Simulation summary

RPBE//rev-vdW-DF2 predicts that the dissociation of adsorbed Si2H6 into adsorbed SiH3SiH2 and H on (CH3)3CN-precovered Mo(110) (1.7 (CH3)3CN per nm²) (1.75 nm² cell) (remark: an adsorbed state may be short-lived; only a state on top of the layer, and a chemisorbed one may have been missed; it may split as it lands; the saddle is mainly another motion than the bond's breaking; the reactant is unbound in this method, so this means little) has an activation barrier from the adsorbed reactant of 0.38 eV.
RPBE//rev-vdW-DF2 gives the reaction Cu(C2H4)* → Cu* + C2H4* on Al-terminated θ-CuAl2(001) (remark: this method puts whole depositions too far uphill; the surface itself rearranges) a reaction energy (each species adsorbed separately) of -0.03 eV.
DFT (r2SCAN) gives an O atom (bonded to 2 Ga and 1 Zn; 2.74 Å from the defect) at an O vacancy (charge +2; the missing O was bonded to 2 In and 1 Ga; nearest metals Ga at 2.0 Å, In at 2.0 Å, In at 2.9 Å, In at 3.4 Å and Ga at 3.5 Å) in amorphous In-Ga-Zn oxide (In:Ga:Zn = 1:2:1) (remark: such values missed their lab check; a learned potential made the glass; includes a lasting rearrangement of the glass) a quadrupole coupling C_Q of ¹⁷O of 4.60 MHz and a field-gradient asymmetry η of 0.08.
rev-vdW-DF2 predicts that tricarbonyl(2,3-dimethylbutadiene)ruthenium adsorbed on bare Co(0001) (coverage 0.68 per nm², intact) has a shortest bond from adsorbate Ru to surface Co of 2.52 Å.